DFT results

At the r2SCAN meta-GGA level, MgHfS3 (Fddd) shows a theoretical density of 4.67 g cm⁻³, a formation energy with respect to competing phases of 27 meV per atom and an atomization energy per atom of 5.11 eV/atom.
At the r2SCAN+U level, K2FeO3 (Pbcn) shows a calculated bandgap energy of 1.1 eV.
According to r2SCAN+rVV10, CaTiN2 (Pmmn) has a G-modulus of 63 GPa and a Young's modulus of 164 GPa.
At the r2SCAN meta-GGA level, Li2CeO3 (C2/m) shows a net magnetic moment μ of 0.0 μ_B/atom.
At the r2SCAN+U level, K2Fe4UO10 (R3) shows a ΔEf of -2.1 eV/atom.
At the r2SCAN meta-GGA level, Sr2TlBi5 (I4/mmm) shows a calculated bandgap energy of 0.0 eV.
According to LDA against the same mixture, Ca2BiF7 (Imm2) (compare: mixture) has an energy above the competing phase assemblage in the local-density approximation of 53 meV per atom.
At the r2SCAN+rVV10 level, Rb2AgCuCl6 (Fm-3m) shows a theoretical density of 3.85 g cm⁻³, a formation energy with respect to competing phases of 1 meV per atom, an atomization energy per atom of 3.09 eV/atom and a DOS at the Fermi level of 0.27 per eV per atom.